| Compound | Symmetry | Method | Birefringence at 589 nm (if below the direct band gap) | Real part of the refractive index at 589 nm (provided the direct gap exceeds the photon energy) |
|---|---|---|---|---|
| SeBr2Cl2 | P2/c | r2SCAN+rVV10 with independent particles and HSE06's gap, at 589 nm | 0.647 | 2.75 |
| orthorhombic Cd₂SbBF₄ | P2₁2₁2₁, no. 19 | r2SCAN+rVV10 with independent particles and HSE06's gap, at 589 nm | 0.298 | 2.31 |
| tetragonal BaCu₂O₂ | I4₁/amd, no. 141 | r2SCAN+rVV10 with independent particles and HSE06's gap, at 589 nm | 0.050 | 2.39 |
| orthorhombic CuWO₂(AsO₄) | Pnma, no. 62 | r2SCAN with independent particles and HSE06's gap, at 589 nm | 0.468 | 2.25 |
| Na3Hg6Sn4F23 | Cm | r2SCAN with independent particles and HSE06's gap, at 589 nm | 0.571 | 1.83 |
| rhombohedral BaHf₂SnO₆ | R3m, no. 160 | r2SCAN with independent particles and HSE06's gap, at 589 nm | 0.053 | 2.21 |
| orthorhombic sodium stannite (Na₂SnO₂) | Pbca, no. 61 | r2SCAN+rVV10 with independent particles and HSE06's gap, at 589 nm | 0.339 | 2.25 |
| rhombohedral barium titanium oxide | - | r2SCAN with independent particles and HSE06's gap, at 589 nm | 0.085 | 2.28 |
| tetragonal SrAl₂Te₄ | I422, no. 97 | r2SCAN+rVV10 with independent particles and HSE06's gap, at 589 nm | 0.258 | 2.82 |
| cubic Ba₂MgMoO₆ | Fm3̄m, no. 225 | r2SCAN with independent particles and HSE06's gap, at 589 nm | 0.000 | 2.29 |
| monoclinic Sb₂SiS₃F₄ | C2, no. 5 | r2SCAN+rVV10 with independent particles and HSE06's gap, at 589 nm | 0.303 | 2.16 |
| orthorhombic NbSbO₄ | Pnna, no. 52 | r2SCAN with independent particles and HSE06's gap, at 589 nm | 0.065 | 2.39 |
| tetragonal Cs₂TeI₂Cl₄ | I4/mmm, no. 139 | r2SCAN+rVV10 with independent particles and HSE06's gap, at 589 nm | 0.992 | 2.59 |
| KMoSbO6 | Ima2 | r2SCAN with independent particles and HSE06's gap, at 589 nm | 0.048 | 2.01 |
| Sn3O4 | Pccn | r2SCAN with independent particles and HSE06's gap, at 589 nm | 0.109 | 2.30 |
| monoclinic Zr₂SnO₅ | P2₁/c, no. 14 | r2SCAN with independent particles and HSE06's gap, at 589 nm | 0.078 | 2.44 |